DFT results

[r2SCAN meta-GGA] Al1 Au2 Zn1 in C2/m: field gradient Vzz (Zn) = -0.39 ×10²¹ V/m², field gradient's asymmetry (Zn) = 0.68, quadrupole coupling size (Zn) = 1.14 MHz, highest NQR line (Zn) = 0.319 MHz, field gradient Vzz (Al) = -0.27 ×10²¹ V/m², field gradient's asymmetry (Al) = 0.98